crystal & space group & system & method & remark & result \\
\hline
BaSrTi2O6 & Pm & +2.25% uniaxial strain along [010], other dimensions held & PET-OMAD-S (machine-learned potential) & doubtful: the cells may differ in a second way, such as a distortion that only some of them made, so their differences needn't come from the stated change & energy relative to the unstrained cell 5.566 meV/atom; uniaxial stress, positive in tension 6.017 GPa \\
ordered PbSe$_{0.5}$Te$_{0.5}$ & Pmc2$_{1}$, #26 & biaxial ε$_{∥}$ = -1.5%, (100) plane & DFT (PBEsol) & doubtful & energy relative to the unstrained cell 3.108 meV/atom \\
Co$_{2}$NiCu$_{2}$ & P3m1, #156 & uniaxially strained by +0.75% along [0001] & EAM (force field) & - & energy relative to the unstrained cell 0.484 meV/atom; uniaxial stress, positive in tension 1.804 GPa \\
ZrNiSn half-Heusler & - & biaxial ε$_{∥}$ = -1%, (001) plane & PET-MAD-S 1.6 (machine-learned potential) & - & energy relative to the unstrained cell 3.248 meV/atom; mean in-plane stress, positive in tension -2.752 GPa \\
SiC & P$\bar{6}$m2, #187 & biaxial ε$_{∥}$ = +1.2%, (0001) plane & rev-vdW-DF2 & - & energy relative to the unstrained cell 8.246 meV/atom; mean in-plane stress, positive in tension 7.813 GPa \\
SnPbO$_{2}$ & P4mm, #99 & biaxial ε$_{∥}$ = -1.5%, (001) plane & r2SCAN+rVV10 & - & energy relative to the unstrained cell 4.523 meV/atom; mean in-plane stress, positive in tension -2.544 GPa \\
Ba$_{2}$TiSnO$_{6}$ & P4/mmm, #123 & biaxial ε$_{∥}$ = +2%, (110) plane & rigid-ion Morse (force field) & - & energy relative to the unstrained cell 7.743 meV/atom; mean in-plane stress, positive in tension 4.476 GPa \\
CoPtNi2Si4 & P21/m & -1.6% biaxial strain in the (001) plane & GFN1-xTB (tight binding) & doubtful: it relaxed to a cell whose proportions differ from the given one's by over 8% & energy relative to the unstrained cell 3.851 meV/atom; mean in-plane stress, positive in tension -2.624 GPa \\